First-principles data

gaseous ClF5 (name: chlorine pentafluoride) was studied in ωB97M-V//ωB97X-D3(BJ) (remark: not checked against measurements), where its first vertical ionization energy equals 13.31 eV, its adiabatic IP equals 12.61 eV, its electron affinity at the fixed neutral geometry equals 1.20 eV and its adiabatic electron affinity equals 4.01 eV.